Computed values

We ran DFT-r2SCAN on the (001) surface of FeTi2S4 (C2/m) (10.1 Å film) and found that its electronic density of states near the Fermi level (within about 0.2 eV) is 0.464 states/eV per atom.
We ran DFT-PBEsol on the (11-20) surface of sudburyite (PdSb) (P63/mmc) (6.1 Å film) (remark: doubtful) and found that its electronic density of states near the Fermi level (within about 0.2 eV) is 0.682 states/eV per atom.
We ran DFT-PBE on the (100) surface of TaNbC2 (C2/m) (15.9 Å film) and found that its electronic density of states near the Fermi level (within about 0.2 eV) is 0.397 states/eV per atom.
When the (010) facet of monoclinic ordered TiSi0.5Ge0.5 (C2/m) (5.5 Å thick film) is calculated with DFT-r2SCAN, the electronic density of states near the Fermi level (within about 0.2 eV) is 0.815 states/eV per atom.
We ran r²SCAN+SOC on the (100) surface of ThRh2Si2 (I4/mmm) (8.1 Å film) (remark: doubtful) and found that its electronic density of states near the Fermi level (within about 0.2 eV) is 0.403 states/eV per atom.
We ran DFT-PBE on the (110) facet of tetragonal PbBi intermetallic (P4/mmm) (12.5 Å thick film) (remark: doubtful) and found that its electronic density of states near the Fermi level (within about 0.2 eV) is 0.598 states/eV per atom.
We ran DFT (LDA) on ZrS (P63/mmc) and found that its electronic density of states near the Fermi level (within about 0.2 eV) is 0.419 states/eV per atom and its average electron speed at the Fermi level is 3.722 10⁵ m/s.
When the (001) surface of WAl12 (Im-3) (3.8 Å film) is calculated with DFT-PBE, the electronic density of states near the Fermi level (within about 0.2 eV) is 0.558 states/eV per atom.